DFT-HSE06 run on CuAuZnSnSe4 (I-4) finished: effective mass of electrons = 0.05 m₀
DFT (LDA) run on MnFePtAl (F-43m) finished: net magnetization = 1.01 μB/atom